Simulation summary

According to DFT-PBEsol, the band of the S-H stretch of weakly hydrogen-bonded SH2 bonded to Zn (the lower in wavenumber of 2 such; one mode per cell) at the reacting site before the step S-H* + HfCl4 → S-HfCl3* + HCl on zinc-blende ZnS(110) slab bearing two intact H2S, one SH and one H for every three surface Zn atoms (simulation cell of 1.2 nm²) has a mean length of the bonds involved in the stretch of 1.397 angstrom.

According to harmonic transition-state theory on r2SCAN+rVV10//rev-vdW-DF2, the reaction MoH2Cp2* → MoHCp2* + H* on Mo(110) precovered with 11.4 O per nm² (A = 1.75 nm²) (remark: the same calculation in rev-vdW-DF2 missed its lab check on clean surfaces' barriers; an adsorbate's ring lies on the surface, and has nearly left its metal; the layer has a lower arrangement that the search missed; the barrier may be far too high, as the path may not begin at the reactant's lowest pose; the layer rearranges into a higher form than its reference, and a lower one may exist; only an estimate, as no saddle converged; may be too fast, as any rise to the separated fragments isn't counted) has a decadic logarithm of the forward rate coefficient in s⁻¹ at 200 °C of 5.2, a decadic logarithm of the forward rate coefficient in s⁻¹ at 300 °C of 6.6 and a decadic logarithm of the forward rate coefficient in s⁻¹ at 400 °C of 7.6.

According to r2SCAN+rVV10 on r2SCAN geometries, one impact of a neutral 50 eV Ar atom on Si(100)-(2×1), with one Br on each dimer atom (incident at 30° from the normal, on a line that passes 1.73 Å from Br 2.1 Å above the top and 1.54 Å from Si 1.2 Å below the top, slab at 0 K, at the moment of the greatest force on the projectile) (remark: not checked against measurements; one trajectory, not a mean) has a relative potential energy (reference: substrate at rest, projectile far from the surface) of 23.03 eV.

At the harmonic transition-state theory on r2SCAN+rVV10//rev-vdW-DF2 level, the elementary step SiBr3I* → SiBr2I* + Br* on the Si-terminated (210) surface of HfSi (cell with b < c < a) (remark: the same calculation in rev-vdW-DF2 missed its lab check on barriers; a lower path, on which other bonds change too, may exist; the barrier may be too low, as DFT didn't follow the whole path; it probably has a faster way to split) shows a base-10 logarithm of the per-site reverse rate constant in s⁻¹ at 300 °C and unit coverages of 0.7 and a log10 of the reactive sticking coefficient at 300 °C of 0.0.

According to DD-PBE0 on HSE06 geometries, a complex of Nb at the Zr position and a vacant O site (Nb_Zr–Va_O) in baddeleyite (ZrO2) (charge 0, spin 1/2, on the O site with 4 Zr at a mean 2.21 Å, about C1 symmetry, nucleus: Zr with 7 O at 2.05 to 2.28 Å, 3.41 Å from the atom with the most spin) (remark: hardly checked against measurements for such a metal; the isotropic part lacks core polarization) has an anisotropic component (A∥ − A_iso)/2 of the ⁹¹Zr hyperfine tensor of -0.42 MHz.

According to DFT-PBEsol, the band of the antisymmetric deformation of CH3 bonded to C (mixed with the scissor of CH2 bonded to C and N; antisymmetric deformation of CH3 bonded to N; 8 modes per cell) at the reacting site after the step Si-H* + Hf(NEtMe)4 → Si-Hf(NEtMe)3* + HNEtMe on Si0.5Ge0.5(100)-(2×1):H (one H bonded to each dimer atom) (simulation cell of 1.2 nm²) (remark: not checked against measurements; one random arrangement of the alloy; the product may have lower forms) has an infrared intensity per cell for polarization perpendicular to the surface of 9.5 km/mol.

According to hybrid DFT (HSE06), an intact O2 molecule in the interstitial space of amorphous In–Ga–Zn oxide (In/Ga/Zn = 1/4/1) (averaged over sites lining the voids) (remark: a learned potential made the glass; not checked against measurements; it may sooner change its charge at most sites; a lower hop is often missed; one hop doesn't show how mobile it is) has a lowest single-hop diffusion barrier for O2 (q = 0) of 2.27 eV.

At the optB88-vdW//rev-vdW-DF2 level, the reaction chd* → cyclo[CH2CHCHCHCHCH]* + H* on Mo/Si-terminated tetragonal MoSi2(110) (chd: 1,3-cyclohexadiene) (remark: not checked against measurements) shows a ΔEr (each adsorbed species calculated separately) of 0.34 eV.

According to r2SCAN on HSE06 geometries, a complex of Y at the Ge position and a vacant O site (Y_Ge–Va_O) in α-quartz GeO2 in P3121 (charge 0, spin 1/2, about C1 symmetry, nucleus: O with 2 Ge at 1.77 to 1.78 Å and 1 Y at 2.90 Å, 1.78 Å from the atom with the most spin) (remark: this charge is never the stable one; in a test radical the isotropic part was over 25% off the all-electron value) has an isotropic ¹⁷O HFCC of -46.4 MHz and a ¹⁷O anisotropic HFCC A_aniso (A∥ = A_iso + 2A_aniso) of -17.7 MHz.

At the RPBE level, a single Fe atom adsorbed on Co(0001) (before reaction with the surface) (remark: the same calculation in r2SCAN+rVV10 missed its lab check) shows an energy gain on adsorption of an isolated atom, E(slab) + E(free atom) − E(adatom/slab) of 3.43 eV.

At the LAK on r2SCAN geometries level, an O atom (bonded to 2 In and 1 Zn at 2.00 to 2.11 Å) in amorphous indium gallium zinc oxide with an atomic ratio of In:Ga:Zn = 4:1:1 (sample 6, generated by quenching, no defect introduced) (remark: such values missed their lab check; a learned potential made the glass) shows a ¹⁷O QCC (C_Q) of 3.30 MHz.

At the DFT (r2SCAN) level, cleavage fracture along a (111) sheet of B_i defects in Al in Fm-3m (B coverage 3.63 atoms nm⁻² or 1 per 4 primitive 1×1 cells, no net cell charge, cleavage through a 2.30 Å interlayer gap) shows a rigid decohesion energy at an opening of 2.2 Å of 2.102 J/m^2 and an unrelaxed cleavage energy at full separation of 2.400 J/m^2.

According to DFT-PBEsol, the band of the O-H stretch of hydrogen-bonded OH bonded to two Hf (one mode per cell) at the reacting site before the step OH* + MeSO3H → O3SMe* + H2O on hydroxylated (-111) face of monoclinic-phase HfO2 with singly coordinated OH at 2.3 nm⁻² and bridging OH at 2.3 nm⁻² (simulation cell of 1.3 nm²) has a mean length of the bonds involved in the stretch of 1.030 angstrom.

At the PBE0-D3(BJ)//ωB97X-D3(BJ) level, the entrance-channel complex of the gas-phase CoCl2 + HI → CoHCl2I oxidative addition (spin-3/2 state) (remark: not checked against measurements) shows an enthalpy minus the summed enthalpies of the isolated reactants, all at 298 K of -42.8 kJ mol⁻¹.

According to HSE06 on r2SCAN geometries, an O atom (bonded to 1 In and 3 Zn; 3.33 Å from the defect) at an O vacancy holding one H (charge +1; as H on metal; the missing O was bonded to 2 In and 1 Zn; nearest metals Zn at 1.8 Å, In at 2.0 Å, In at 2.3 Å, In at 3.2 Å and Zn at 3.5 Å) in In-Zn-O in the amorphous phase (In:Zn at. ratio 1:2) (remark: such values missed their lab check; a learned potential made the glass) has a ¹⁷O QCC (C_Q) of -3.97 MHz.

According to HSE06 on r2SCAN geometries, an O atom (bonded to 3 In and 1 Ga; 2.69 Å from the defect) at an O vacancy (charge 0; the missing O was bonded to 3 In and 1 Ga; nearest metals Ga at 1.8 Å, In at 2.0 Å, In at 2.0 Å, In at 2.8 Å and In at 3.6 Å) in In-Ga-O in the amorphous phase (In:Ga at. ratio 1:2) (remark: such values missed their lab check; a learned potential made the glass) has a ¹⁷O QCC (C_Q) of 2.81 MHz.

According to r2SCAN+rVV10, the band of the symmetric C-H stretch of CH3 bonded to C (mixed with the symmetric C-H stretch of CH2 bonded to two C; one mode per cell) at the reacting site before the step O-H* + O-Si(nPr)Cl2* → (O)2Si(nPr)Cl* + HCl (earlier: Si(nPr)Cl3 binds at O-H and loses Cl as HCl) on amorphous SiO2 with 4.1 OH per nm² (1.5 nm² cell) (remark: not checked against measurements; one small patch, and a learned potential made the glass) has an infrared intensity per cell for polarization perpendicular to the surface of 1.0 km/mol.

At the r2SCAN+rVV10 level, the band of the scissor of CH2 bonded to C and N (mixed with the antisymmetric deformation of CH3 bonded to C; 2 modes per cell) at the reacting site before the step O-SiH2(NEt2)* + H2O → O-SiH2(OH)* + HNEt2 (earlier: SiH2(NEt2)2 binds at O-H and loses NEt2 as HNEt2) on amorphous InGaZnO4 with 6.9 OH per nm² (1.2 nm² cell) (remark: one small patch, and a learned potential made the glass) shows an assigned motion's contribution to the vibrational band of 62 %.

At the LAK on r2SCAN geometries level, an O atom (bonded to 2 In and 2 Ga; 2.34 Å from the defect) at an O vacancy holding one H (charge -1; as H on metal; the missing O was bonded to 1 In, 2 Ga and 1 Zn; nearest metals Ga at 1.8 Å, In at 1.9 Å, Ga at 2.3 Å, Zn at 2.3 Å and Ga at 3.5 Å) in amorphous indium gallium zinc oxide with an atomic ratio of In:Ga:Zn = 3:2:1 (remark: such values missed their lab check; a learned potential made the glass; metals trap two of the electrons, and in HSE06 such forms are almost never as stable as charge +1) shows a ¹⁷O QCC (C_Q) of -3.12 MHz.

At the HSE06-D3(BJ) on r2SCAN+rVV10 geometries level, one Se atom on free-standing monolayer h-BN with a 21.8° tilt boundary of pentagons and heptagons, with N-N bonds (the relaxed defect's two sides differ, and one is called the upper, where it lands from below) (remark: bonds of the sheet break open; the gap may be that of the cell's other boundary) shows a computed band gap at Γ for a periodic sheet of 96 atoms of 4.24 eV.

According to LAK on r2SCAN geometries, AlSb (F-43m) with C on 1.56% of the Sb sites (2.7×10²⁰ cm⁻³) (periodic array of neutral dopants, at the undoped r2SCAN+rVV10 lattice, no spin-orbit coupling) (remark: the same calculation in HSE06 missed its lab check) has a rigid-band m*_opt of the dopant-free host at matched hole concentration of 0.405 m_0 and an unscreened ħω_p (undoped host, rigid bands, same hole concentration) of 0.954 eV.

At the RPBE on r2SCAN geometries level, Fe diffusion via vacancies in V2N in P-31m (substituting for V, as a complex with a vacant V site) shows a magnetic moment of Fe at the transition state of 1.08 Bohr magnetons.

At the BEEF-vdW on rev-vdW-DF2 geometries level, an ordered monolayer of the sulfonic acid C10H5F17O3S (R-SO3H → RSO3* + H*, R = 1H,1H,2H,2H-perfluorodecyl, H* on a surface anion) on unfunctionalized MgO(100) (3.25 molecules/nm², 2 per cell) (remark: this kind of calculation missed its lab check; such changes were mostly too negative) shows a work function shift relative to the uncoated surface, from the vacuum potential step in the absence of band bending of 1.76 eV.

At the r2SCAN+rVV10 level, a loss peak (mostly the symmetric N-H stretch of NH2 bonded to Si) in the infrared difference spectrum (after less before, reacting groups only, field normal to the surface, 20 cm-1 line width) of the step N-H* + HfCl4 → N-HfCl3* + HCl on a-Si3N4 with 4.3 NH2 sites/nm² and 4.3 NH sites/nm² (simulation cell of 1.2 nm²) (remark: not checked against measurements; one small patch, and a learned potential made the glass; the product may have lower forms) shows a per-cell reduction in infrared intensity IIR, from peak height as a single-line equivalent of 2.1 km/mol.

According to rev-vdW-DF2, HCOOH* dissociation to COOH* and H* on Rh(111) with 1.9 preadsorbed methylcyclopentadienyl groups per nm² (A = 1.57 nm²) has a transition-state C–H bond length for the bond being broken of 1.20 angstrom, a magnitude of the TS imaginary frequency with the slab atoms held fixed of 195 cm⁻¹, a net Bader charge of the adsorbate at the transition state of -0.33 e and a ZPE difference between transition state and initial state of -0.06 eV.

At the r2SCAN + harmonic transition-state theory level, interstitial N diffusion in Ta in Im-3m (exposed to NH3 and H2 at 1 bar each, extrapolated from infinite dilution, ignoring compound formation) (remark: this method missed its lab check on diffusivities; beyond the dilute limit, so only a formal value) shows a log₁₀[Φ/(atoms m⁻¹ s⁻¹)] at 100 °C of 34.2, a log₁₀[Φ/(atoms m⁻¹ s⁻¹)] at 400 °C of 29.6 and a log₁₀[Φ/(atoms m⁻¹ s⁻¹)] at 800 °C of 27.6.

At the LAK on r2SCAN geometries level, an H on metal at an O vacancy holding two H (charge 0) in amorphous indium gallium zinc oxide with an atomic ratio of In:Ga:Zn = 2:1:3 (remark: such values missed their lab check, which had only other elements; a learned potential made the glass) shows a site-averaged ²H NMR quadrupolar coupling magnitude C_Q (14 sites) of 0.061 MHz, a ²H C_Q magnitude (min. of 14 sites) of 0.034 MHz, a ²H nuclear quadrupole coupling constant C_Q (absolute value, maximum over 14 sites) of 0.092 MHz, a SD (1σ) of abs(C_Q) for ²H over 14 sites of 0.016 MHz, a mean ²H abs(C_Q), 4 sites bonded to 2 In of 0.049 MHz and a mean magnitude of the nuclear quadrupole coupling constant C_Q of ²H over the 3 sites bonded to 1 In and 1 Zn of 0.056 MHz.

At the hybrid DFT (HSE06) level, an O vacancy with added OH near the interface of Si4O5N2 on Si(001) (0.3 Å into the amorphous Si4O5N2 from interface 1) (remark: one site in one model; its depth differs with its charge) shows a total spin magnetization in charge state +1 of 0.00 Bohr magnetons.

According to DFT (r2SCAN), a Ga atom (bonded to 5 O; to 6 O without the defect; 1.75 Å from the defect) at an O vacancy (charge 0; the missing O was bonded to 3 Ga; nearest metals Ga at 1.6 Å, Ga at 1.7 Å, Ga at 1.8 Å, Ga at 3.2 Å and Ga at 3.4 Å) in Ga2O3 (amorphous) (remark: not checked against measurements; a learned potential made the glass; with the core hole its sign may differ) has an initial-state Ga 1s binding energy relative to the average for gallium in the defect-free film of -0.02 eV and an initial-state Ga 1s core-level shift (CLS) from the same atom's binding energy in the pristine structure of 0.39 eV.

According to hybrid DFT (HSE06), an O vacancy with 2 N in place of 2 O beside it near the interface of amorphous Al2O3 on amorphous InGa3Zn2O8 (0.3 Å into the amorphous InGa3Zn2O8 from interface 1) (remark: one site in one model; a metastable level; involves a charge at which two N have bonded as N2 or its anion; includes a wider rearrangement of the stack; this method missed its lab check) has a (+5/+4) charge transition level above the a-InGa3Zn2O8 VBM of 2.27 eV.

According to HSE06 ΔSCF on r2SCAN geometries, a complex of Sc at the Ga position and an interstitial Be atom (Sc_Ga–Be_i) in GaN (charge +2, atom: Be with 3 N at 1.63 to 1.68 Å and 5 Ga at 2.24 to 2.57 Å, part of the defect) (remark: such values missed their lab check, which had only other elements) has a ΔEB(Be 1s) relative to Be_Ga (q = -1) of 2.60 eV.

According to DFT (r2SCAN), K at the W position (K_W) in WC in P-6m2 (remark: not checked against measurements; may not be converged with the cell's size) has a defect formation energy of dissolved K, chemical potentials fixed by bulk K and bulk W of 11.17 eV.